When the reaction O-SiMe2(NMe2)* + N2O → O-SiMe(NMe2)(OMe)* + N2 (oxidant's insertion; following O-H* + SiMe2(NMe2)2 → O-SiMe2(NMe2)* + HNMe2; the grafted Si is bonded to one O of the surface) on α-cristobalite SiO₂(101) with 4.9 Q3 silanols (single Si-OH) per nm² (lateral cell area of 1.63 nm²) is calculated with r²SCAN+rVV10, the TS distance between the Si and O atoms that become bonded is 1.88 Å, the TS distance between the C and O atoms that become bonded is 2.15 Å, the TS bond length of the Si–C bond that is cleaved is 2.00 Å, the TS bond length of the O–N bond that is cleaved is 1.53 Å and the lower bound on the imaginary frequency of the transition state is 797 cm^-1.